When F8Hg3K2 (C2/m, #12) is calculated with r2SCAN meta-GGA, the mass density is 5.51 g cm⁻³, the E_hull (compound itself excluded from the hull) is 33 meV/atom and the cohesive energy per atom is 2.79 eV atom⁻¹. We ran Eliashberg theory (on r2SCAN's linear response, with PBEsol's spin-orbit correction) on AgAu7 (Fm-3m, #225) (spin-orbit: if heavy) and found that its Tc from the isotropic Eliashberg equations using r2SCAN with any SOC correction applied is 0.0 K, its r2SCAN superconducting critical temperature from the anisotropic Eliashberg equations with any spin–orbit coupling (SOC) correction applied is 0.0 K, its total EPC strength is 0.23, its logarithmically averaged phonon energy ħω_log is 8.6 meV, its Sommerfeld coefficient γ (r2SCAN, SOC-corrected where applicable) is 6.48 mJ/(mol K²) and its λ⟨ω²⟩ (r2SCAN, with any SOC correction) is 23 meV². When Co2Ge2Y (I4/mmm, #139) is calculated with DFT (PBEsol), the calculated energy gap is 0.00 eV. When GeMg2P4Sn (I-4, #82) is calculated with r2SCAN meta-GGA, the mass density is 3.22 g cm⁻³, the E_hull (compound itself excluded from the hull) is 7 meV/atom and the cohesive energy per atom is 3.42 eV atom⁻¹.